Simulation summary

* PbCl2 (lead chloride), two-dimensional (2D) nanosheet, two layers, parallel, Cl over Pb: DFT (PBEsol) E_vac − E_VBM 7.30 eV
* Nb2W4IrPt (Pm): PET-OMat-S (machine-learned potential) θ_D^el 332.3 K
* BiAsSe2Te, two-dimensional (2D) nanosheet, two layers, turned 180°, Te over Se: DFT-LDA (remark: doubtful) conduction band minimum below the vacuum level 5.36 eV
* hexagonal ZrMoN2 (No. 187): DFT (PBE) density 7.958 g cm⁻³, average nearest-neighbor distance 2.213 Å, lattice parameter along the a axis 2.969 Å, lattice parameter c 5.880 Å, average distance from Zr to its 6 nearest neighbors 2.357 Å